## tetragonal AgInSe₂(101)/hexagonal AlN(11-20) interface
r2SCAN+rVV10 results
W_sep: 0.745 J/m^2
shortest interatomic distance across the interface: 2.18 Å
potential step due to the interface dipole: 0.228 eV

## Fm-3m Cu(111) on R-3m Ba3V2O8(0001)
r2SCAN+rVV10 results
shortest interatomic distance across the interface: 3.11 Å
potential step due to the interface dipole: 1.45 eV

## trigonal ThCu₂P₂(10-11)/tetragonal SnO₂(100) interface
r2SCAN+rVV10 results
W_sep: 1.19 J/m^2
shortest interatomic distance across the interface: 2.09 Å
potential step due to the interface dipole: -1.75 eV

## body-centered cubic V(110) contact on tetragonal Ba₂SnO₄(001), fit 2
r2SCAN+rVV10 with HSE06 band edges results
remark: this method failed a lab check: a barrier's change between two metals on one substrate
n-SBH: 0.358 eV
p-SBH: 4.06 eV

## In₂AlP₃ (space group I-4m2)
r2SCAN+rVV10 results
shear modulus G: 39 GPa
Young's modulus E: 99 GPa

## face-centered cubic Pt(111)/trigonal CaZn₂P₂(0001) interface, fit 2
r2SCAN+rVV10 results
shortest interatomic distance across the interface: 2.40 Å
potential step due to the interface dipole: 0.907 eV

## cubic MgAu(110) contact on orthorhombic Sb₂S₃(100)
r2SCAN+rVV10 with HSE06 band edges results
remark: this method failed a lab check: a barrier's change between two metals on one substrate
n-SBH: 0.349 eV
p-SBH: 1.44 eV

## Pd₃Pt₄Al (space group I4/mmm)
DFT (r2SCAN) results
computed energy gap: 0.00 eV